{"compound": "Si-I", "system": "defect pair of interstitial Li and a lattice vacancy, charge +1, spin 1, about Cs symmetry, nucleus: Si with 3 Si at 2.32 to 2.36 Å and 1 Li at 2.54 Å, 4.26 Å from the atom with the most spin", "method": "DD-PBE0 on HSE06 geometries", "remark": "the isotropic part lacks core polarization", "²⁹Si isotropic hyperfine coupling constant [MHz]": -42.7, "anisotropic ²⁹Si hyperfine constant b (A∥ = a + 2b) [MHz]": -19.1}